We ran PBEsol on r²SCAN geometries on the recoil ejection of In from the surface of bare In0.5Ga0.5As(110) (kick 25° from the outward normal at a random open azimuth to the In atom, which has 3 In-As bonds to the surface and lies 0.71 Å below the highest atom, 1.46 nm² cell at 0 K) (remark: not checked against measurements) and found that its frozen-atom removal energy (to take neutral In far away with every atom frozen) is 5.65 eV. We ran r²SCAN on a Ga atom (bonded to 4 O at 1.79 to 1.95 Å) in a-In–Ga–Zn–O with cation ratio In:Ga:Zn = 5:1:6 (pristine, quenched model 6) (remark: such values missed their lab check; a learned potential made the glass) and found that its quadrupole coupling C_Q of ⁷¹Ga is 21.1 MHz and its field-gradient asymmetry η is 0.69.